DFT results

ZrI$_{2}$Cl [Amm2], S-on-I substitution (site 2 of 3), 1 of 16 replaced by rVV10 => energy of substitution -0.55 eV
ordered ZrSn$_{0.5}$Si$_{0.5}$Te [P$\bar{4}$m2], Hf-on-Zr substitution, 1 of 8 replaced by PET-OMAD-S (machine-learned potential) => energy of substitution 0.43 eV
Hf2S2SeTe [P1], P substituting for S (site 2 of 4), 1 in 8 by r2SCAN+D3(BJ) => energy of substitution 2.49 eV
FeCo$_{2}$PdB$_{4}$ [P$\bar{1}$] by DFT (PBEsol) => D(E) averaged from about 0.4 eV below to about 0.4 eV above E$_{F}$ 0.446 states/eV per atom, energy relative to the composition-weighted average of CoPdB$_{2}$ and FeCoB$_{2}$ in their P21/c forms -3.893 meV atom⁻¹
Mn$_{4}$AlSnC$_{2}$ [P$\bar{6}$m2] by r2SCAN meta-GGA (remark: not the ground state) => calculated band gap 0.00 eV
CaCuSb [P63/mmc] by DFT-LDA (remark: doubtful: the average over energy may be far from the value at the Fermi level itself, and can even change the other way) => D(E) averaged from about 0.4 eV below to about 0.4 eV above E$_{F}$ 0.208 states/eV per atom
ordered Ga$_{0.5}$Al$_{0.5}$Sb$_{0.25}$P$_{0.75}$ [Pm] by r2SCAN meta-GGA (remark: doubtful: it includes the strain energy of another functional's geometry) => energy relative to the composition-weighted average of GaAlSb$_{2}$ and GaAlP$_{2}$ in their R3m forms 52.11 meV atom⁻¹
Pd$_{2}$BiTe$_{3}$ [P$\bar{3}$m1], Mo-on-Bi substitution, 1 of 6 replaced by HSE06 hybrid DFT => energy of substitution 2.67 eV